First-principles data

formula; case; functional; remark; result
supported Cu_3 cluster on a single layer of MoTe2; energetically preferred 3D or upright adsorption geometry; r2SCAN+rVV10; -; "d_min(Cu-Cu) in the cluster 2.29 Å; shortest bond length to surface Te 2.49 Å; Σq_Bader over the cluster atoms 0.18 e; cluster net spin magnetic moment from Hirshfeld analysis 0.1 μB; E_adh, frozen free-cluster reference (positive = bound) 2.76 eV"
Cu5 adsorbed on single-layer 1T-SnS2; lowest in energy among the flat-lying isomers; r2SCAN+rVV10; "the flat form may be barely stable, or a saddle; the flat form isn't level"; "d_min(Cu-Cu) in the cluster 2.30 Å; shortest bond length to surface S 2.15 Å; Σq_Bader over the cluster atoms 1.37 e; cluster net spin magnetic moment from Hirshfeld analysis 0.0 μB; E_adh, frozen free-cluster reference (positive = bound) 5.42 eV"
Cu_5 on H-terminated Ge(100)-(2×1), one H per dimer atom; lowest in energy among the flat-lying isomers; r2SCAN+rVV10; -; "d_min(Cu-Cu) in the cluster 2.35 Å; shortest bond length to surface H 1.64 Å; Σq_Bader over the cluster atoms 0.29 e; cluster net spin magnetic moment from Hirshfeld analysis 0.0 μB; E_adh, frozen free-cluster reference (positive = bound) 4.75 eV"
Cu_2 cluster on uncovered β-Si3N4(0001); lowest in energy among the flat-lying isomers; r2SCAN+rVV10; the surface is metastable, as it has a lower form; "d_min(Cu-Cu) in the cluster 2.59 Å; shortest bond length to surface N 1.92 Å; Σq_Bader over the cluster atoms 0.58 e; cluster net spin magnetic moment from Hirshfeld analysis 0.0 μB; E_adh, frozen free-cluster reference (positive = bound) 5.62 eV"
Cu_4 cluster on clean Si-Co-Si-trilayer-terminated CoSi2(111); lowest in energy among the flat-lying isomers; r2SCAN+rVV10; the flat form isn't level; "d_min(Cu-Cu) in the cluster 2.43 Å; shortest bond length to surface Si 2.31 Å; Σq_Bader over the cluster atoms -0.06 e; cluster net spin magnetic moment from Hirshfeld analysis 0.0 μB; E_adh, frozen free-cluster reference (positive = bound) 12.59 eV"
a 3-atom Cu cluster on monolayer MoS2; lowest flat-lying form; r2SCAN+rVV10; -; "d_min(Cu-Cu) in the cluster 2.30 Å; shortest bond length to surface S 2.17 Å; Σq_Bader over the cluster atoms 0.59 e; cluster net spin magnetic moment from Hirshfeld analysis 0.3 μB; E_adh, frozen free-cluster reference (positive = bound) 2.61 eV"
Cu ad-cluster of 5 atoms on Si(111) with full H termination, one H to each top Si atom; energetically preferred 3D or upright adsorption geometry; r2SCAN+rVV10; -; "d_min(Cu-Cu) in the cluster 2.37 Å; shortest bond length to surface H 1.59 Å; Σq_Bader over the cluster atoms 0.02 e; cluster net spin magnetic moment from Hirshfeld analysis 0.0 μB; E_adh, frozen free-cluster reference (positive = bound) 3.88 eV"
6-atom Cu cluster on bare Si0.5Ge0.5(100), with buckled dimers (p(2×2)); energetically preferred 3D or upright adsorption geometry; r2SCAN+rVV10; an atom lies within the surface; "d_min(Cu-Cu) in the cluster 2.43 Å; shortest bond length to surface Si 2.31 Å; Σq_Bader over the cluster atoms -0.15 e; cluster net spin magnetic moment from Hirshfeld analysis 0.1 μB; E_adh, frozen free-cluster reference (positive = bound) 11.94 eV"
3-atom Cu nanocluster on a bare rutile TiO2(110) support; energetically preferred 3D or upright adsorption geometry; r2SCAN+rVV10; depends on the slab's thickness; "d_min(Cu-Cu) in the cluster 2.27 Å; shortest bond length to surface O 2.01 Å; Σq_Bader over the cluster atoms 0.87 e; cluster net spin magnetic moment from Hirshfeld analysis 0.0 μB; E_adh, frozen free-cluster reference (positive = bound) 3.94 eV"
a 3-atom Cu cluster on Ta(110); lowest heaped or upright form; r2SCAN+rVV10; -; "d_min(Cu-Cu) in the cluster 2.32 Å; shortest bond length to surface Ta 2.55 Å; Σq_Bader over the cluster atoms -0.91 e; cluster net spin magnetic moment from Hirshfeld analysis 0.0 μB; E_adh, frozen free-cluster reference (positive = bound) 6.74 eV"
copper cluster (n = 2) on a bare TiN(111) substrate with an titanium-terminated surface; lowest in energy among the flat-lying isomers; PBEsol; "the program warned about an electronic state; the slab's magnetism may be an artefact"; "d_min(Cu-Cu) in the cluster 2.57 Å; shortest bond length to surface Ti 2.46 Å; Σq_Bader over the cluster atoms -1.25 e; cluster net spin magnetic moment from Hirshfeld analysis 0.2 μB; E_adh, frozen free-cluster reference (positive = bound) 5.89 eV"
Cu6 adsorbed on single-layer 1T-PtSe2; lowest in energy among the flat-lying isomers; r2SCAN+rVV10; -; "d_min(Cu-Cu) in the cluster 2.34 Å; shortest bond length to surface Se 2.34 Å; Σq_Bader over the cluster atoms 0.67 e; cluster net spin magnetic moment from Hirshfeld analysis 0.0 μB; E_adh, frozen free-cluster reference (positive = bound) 4.51 eV"
supported Cu_2 cluster on bare TiC(100); lowest in energy among the flat-lying isomers; r2SCAN+rVV10; -; "d_min(Cu-Cu) in the cluster 2.34 Å; shortest bond length to surface C 1.88 Å; Σq_Bader over the cluster atoms 0.14 e; cluster net spin magnetic moment from Hirshfeld analysis 0.6 μB; E_adh, frozen free-cluster reference (positive = bound) 3.84 eV"
Cu_2 cluster on Mo(110) with a 1/2 ML (2×1) O overlayer in threefold hollows; lowest in energy among the flat-lying isomers; r2SCAN+rVV10; -; "d_min(Cu-Cu) in the cluster 2.46 Å; shortest bond length to surface Mo 2.49 Å; Σq_Bader over the cluster atoms -0.06 e; cluster net spin magnetic moment from Hirshfeld analysis 0.0 μB; E_adh, frozen free-cluster reference (positive = bound) 4.41 eV"
a 2-atom Cu cluster on α-cristobalite SiO2(101) with 4.9 F per nm²; lowest heaped or upright form; r2SCAN+rVV10; -; "d_min(Cu-Cu) in the cluster 2.18 Å; shortest bond length to surface O 2.09 Å; Σq_Bader over the cluster atoms 0.07 e; cluster net spin magnetic moment from Hirshfeld analysis 0.0 μB; E_adh, frozen free-cluster reference (positive = bound) 0.66 eV"
supported Cu_5 cluster on bare InP(110); energetically preferred 3D or upright adsorption geometry; r2SCAN+rVV10; "may include a change of the surface itself; an atom lies within the surface"; "d_min(Cu-Cu) in the cluster 2.29 Å; shortest bond length to surface P 2.19 Å; Σq_Bader over the cluster atoms 0.47 e; cluster net spin magnetic moment from Hirshfeld analysis 0.0 μB; E_adh, frozen free-cluster reference (positive = bound) 9.45 eV"
a 4-atom Cu cluster on Ti(0001); lowest flat-lying form; PBEsol; "the program warned about an electronic state; the slab's magnetism may be an artefact"; "d_min(Cu-Cu) in the cluster 2.51 Å; shortest bond length to surface Ti 2.39 Å; cluster net spin magnetic moment from Hirshfeld analysis 0.0 μB; E_adh, frozen free-cluster reference (positive = bound) 11.32 eV"
supported Cu_4 cluster on a single layer of WSe2; lowest in energy among the flat-lying isomers; r2SCAN+rVV10; -; "d_min(Cu-Cu) in the cluster 2.26 Å; shortest bond length to surface Se 2.36 Å; Σq_Bader over the cluster atoms 0.31 e; cluster net spin magnetic moment from Hirshfeld analysis 0.0 μB; E_adh, frozen free-cluster reference (positive = bound) 2.17 eV"